silicon precursor trisilylamine on pristine GaN(101̄0), coverage 1.01 per nm², reacted: split into Si3NH7 (on N) and 2 × H (on Ga), 2 Si-H bonds opened; RPBE-D3//r2SCAN+rVV10 (remark: not checked against measurements; other products may be lower); reactive adsorption energy from the gas (negative if exothermic) -4.65 eV